Computed values

crystal	system	method	remark	result
reaction H2* → 2 H* on Mo(110) precovered with 1.1 PhEt per nm²	1.75 nm² cell, PhEt: ethylbenzene	harmonic transition-state theory on r2SCAN+rVV10//rev-vdW-DF2	the same calculation in rev-vdW-DF2 missed its lab check on clean surfaces' barriers	base-10 logarithm of the per-site reverse rate constant in s⁻¹ at 300 °C and unit coverages 3.7; log10 of the reactive sticking coefficient at 300 °C, neglecting site blocking by the layer 0.0
gaseous GeBr2	name: dibromogermylene	PBE0-D3(BJ)//ωB97X-D3(BJ)	-	VIE 9.77 eV
InGaZnO4 quenched into the amorphous state at 270 K ps⁻¹	O atom (of a hydroxyl; neighbours Zn at 2.09 Å (which has 4 O), In at 2.18 Å (5 O), In at 2.23 Å (5 O); H at 1.027 Å; 1.03 Å from the defect) at interstitial H (charge +1; as a hydroxyl; nearest metals In at 2.4 Å, In at 2.6 Å, Zn at 2.8 Å, Zn at 2.8 Å and Ga at 2.8 Å), broadening = 1 eV, energy calibrated to expt. ZnO peak	r2SCAN with half a core hole	not checked against measurements; a learned potential made the glass	σ_peak (O K-edge absorption, 1st of 4 peaks) 0.77 Mb; σ_peak (O K-edge, 2nd of 4 peaks) 0.89 Mb; peak absorption cross section σ_peak at the oxygen K edge (3rd peak out of 4) 1.22 Mb; O K-edge XAS peak cross-section (peak 4 of 4) 0.57 Mb
amorphous SiO2 with 4.1 OH per nm²	reaction O-H* + HfCp(NMe2)3 → O-Hf(C5H5)(NMe2)2* + HNMe2 (HfCp(NMe2)3 = (cyclopentadienyl)tris(dimethylamido)hafnium) at a full inhibitor layer of 1,3-dimethylimidazol-2-ylidene (bound by IMe + H* → C5H9N2*; 0.7 per nm²), 1.45 nm² cell	ωB97M-V//r2SCAN+rVV10	not checked against measurements; an unconfirmed saddle; one patch of a glass that a learned potential made; the slab has a lower form	saddle-point energy relative to the isolated reactants -1.05 eV; TS energy on the inhibited surface relative to that on the uninhibited surface, each at its best site 0.66 eV